DFT results

We ran optB88-vdW//rev-vdW-DF2 on Rh(hfac)(CO)2 adsorbed on Rh(211) precovered with 11.2 B per nm² (1.78 nm² cell, hfac: hexafluoroacetylacetonate) (remark: the same calculation in rev-vdW-DF2 missed its lab check on clean surfaces; it binds differently on the clean surface) and found that its change in adsorption energy from the clean surface (positive if weaker) is 0.67 eV.
When Ru(cod)(CO)3 adsorbed on Ru(0001) precovered with 1.3 cod per nm² (1.59 nm² cell, cod: 1,5-cyclooctadiene) is calculated with optB88-vdW//rev-vdW-DF2 (remark: the same calculation in rev-vdW-DF2 missed its lab check on clean surfaces; an adsorbed state may be short-lived; a ligand is bound by another atom than usual), the change in adsorption energy from the clean surface (positive if weaker) is -0.08 eV.
When HCHO adsorbed on Mo(110) precovered with 1.1 PhMe per nm² (in-plane cell area 1.75 nm²) is calculated with RPBE//rev-vdW-DF2 (remark: the same calculation in rev-vdW-DF2 missed its lab check on clean surfaces; the clean surface's cell may differ in width), the change in adsorption energy from the clean surface (positive if weaker) is 0.01 eV.